Within transition-state theory on optB88-vdW//r2SCAN+rVV10 (no better than guessing on published processes), the initial uptake of HfI4 with no inhibitor on clean Cu(111) vs. amorphous SiO2 with 4.1 OH/nm² (precursor at 10 Pa) (remark: r2SCAN+rVV10 missed its lab check on sticking probabilities; first steps on ideal surfaces, not a film's selectivity; one patch of a glass that a learned potential made; the reference surface relaxed to a lower form; the slab has a lower form; this approach missed its lab check on selectivity; uptake on Cu(111) may be too high) is found to have a base-10 logarithm of the uptake rate on Cu(111) relative to SiO2 at 150 °C of 0.0, a base-10 logarithm of the uptake rate on Cu(111) relative to SiO2 at 250 °C of 0.0 and a base-10 logarithm of the uptake rate on Cu(111) relative to SiO2 at 350 °C of -0.8.